Calculated properties

InGaZnO4 (amorphous, low density, 5.53 g/cm³), Zn atom (bonded to 5 O; to 4 O without the defect; 2.90 Å from the defect) at interstitial H (charge +1; as a hydroxyl; nearest metals Zn at 2.3 Å, Ga at 2.4 Å, Zn at 2.8 Å, Zn at 2.9 Å and Zn at 3.1 Å) by HSE06 on r2SCAN geometries (remark: such values missed their lab check; a learned potential made the glass) -> nuclear quadrupole coupling constant C_Q of ⁶⁷Zn 20.0 MHz